amorphous In-Zn oxide (In:Zn = 1:3), Zn atom (bonded to 4 O; 2.08 Å from the defect) at an O vacancy (charge +2; the missing O was bonded to 1 In and 3 Zn; nearest metals Zn at 2.1 Å, Zn at 2.1 Å, In at 2.5 Å, Zn at 2.8 Å and In at 3.3 Å) by LAK on r2SCAN geometries (remark: such values missed their lab check; a learned potential made the glass) => ⁶⁷Zn quadrupolar coupling constant C_Q -20.9 MHz
Si(110) with a monolayer of H (one on each outermost Si atom), etch step (*Si)(*SiH)2Si• + HF(g) → (*Si)(*SiH)2SiF + H(g) (the dangling bond taking F from HF), lateral cell size: 1.25 nm² by r2SCAN+rVV10 => zero-point energy correction to the reaction energy from separated reactants to separated products -0.18 eV